DFT results

Compound, System, Method, Remark, Result
α-cristobalite SiO2(101) with 4.9 F per nm², "ligand transfer F* + AlCl(CH3)2 → CH3* + AlFCl(CH3), which hands CH3 to a top Si atom (originally bonded to 3 O and 1 F), 1.63 nm² cell", ωB97M-V//r2SCAN+rVV10, not checked against measurements, "adsorption energy before reaction (negative if bound) -0.60 eV; reaction energy (from the separated reactants to the separated products) -0.61 eV; reaction energy (from the separated reactants to the adsorbed products, before desorption) -1.24 eV; desorption energy of the gaseous product 0.63 eV"
"free-standing HfO2 slab (parent phase: cubic Fm-3m, orientation: (111), cation layers: 5)", "at -3% biaxial strain, bare, held to its symmetry", one-shot HSE06 on r2SCAN+rVV10 orbitals and geometries, not checked against measurements; keeps its phase only while its symmetry is held, "surface energy (mean of both faces, relative to the equally strained crystal) 0.7 J/m2; energy relative to the bulk monoclinic (P21/c) phase without strain 474.7 meV per cation"